DFT results

According to DD-PBE0 on HSE06 geometries, Al on Ga's site next to Ti on Ga's site in beta-Ga2O3 [C2/m] (charge 0, spin 1/2, on the Ga site with 6 O at a mean 2.00 Å and the Ga site with 6 O at a mean 2.00 Å, about C1 symmetry, nucleus: Ga with 4 O at 1.83 to 1.86 Å, 3.46 Å from the atom with the most spin) has a quadrupole coupling eQVzz/h of ⁶⁹Ga of 15.0 MHz and a net spin on the atom (in its Voronoi cell) of 0.000 electrons.

According to hybrid DFT (HSE06), a defect pair of a tin atom occupying a gallium lattice site and fluorine at an interstitial site (Sn(Ga)–F(i)) in wurtzite gallium nitride [P63mc] (charge +1, spin 1/2, about C1 symmetry, nucleus: Ga with 4 N at 1.95 to 1.96 Å, 2.68 Å from the atom with the most spin) has a quadrupole coupling eQVzz/h of ⁶⁹Ga of -2.81 MHz, a field-gradient asymmetry η of 0.72, a net spin on the atom (in its Voronoi cell) of -0.001 electrons, a net s spin on the atom (in its PAW sphere) of -0.002 electrons, a net p spin on the atom (in its PAW sphere) of -0.005 electrons and a net d spin on the atom (in its PAW sphere) of 0.002 electrons.